1. a-InGaZnO$_4$ (cooling rate 270 K/ps), Ga atom (neighbours O at 1.87, 1.87 and 1.87 Å; H at 1.53 Å; nearest metal Zn at 3.02 Å; 1.53 Å from the defect) at an O vacancy holding one H (charge +1; as H on metal; the missing O was bonded to 1 In and 3 Zn; nearest metals Zn at 1.9 Å, Zn at 2.3 Å, In at 2.6 Å, Zn at 2.9 Å and Ga at 3.2 Å): HSE06 on r2SCAN geometries (remark: such values missed their lab check; a learned potential made the glass; includes a lasting rearrangement of the glass) NQCC C_Q for Ga-71 -30.0 MHz, electric field gradient asymmetry parameter 0.16